First-principles data

| compound | theory | thermal trap depth of the first electron [eV] | optical depth of the first trapped electron [eV] | correlation energy U of the defect center [eV] |
|---|---|---|---|---|
| fourfold-coordinated vacancy adjacent to one Sr dopant in polar HfO2 at Δμ(O) = −3 eV | VASP (PBEsol, Makov-Payne) | 1.27 | 2.41 | 0.336 |